DFT results

rock-salt lanthanum monoantimonide (Fm-3m, no. 225); PBEsol (remark: without LO-TO splitting); highest Γ-point phonon frequency: 126 cm^-1
hcp Mg (P63/mmc); PET-OMAD-S (machine-learned potential) (remark: without LO-TO splitting); highest Γ-point phonon frequency: 251 cm^-1; vs observed: highest zone-centre phonon = 7.23 THz (hcp, 290 K, Γ3+ mode, from force-constant fit to measured phonon data)
intermetallic WV2Ru (Fm-3m, no. 225); PBE (remark: without LO-TO splitting); highest Γ-point phonon frequency: 260 cm^-1
InPd2Sb (P-6m2); PBEsol (remark: without LO-TO splitting); highest Γ-point phonon frequency: 216 cm^-1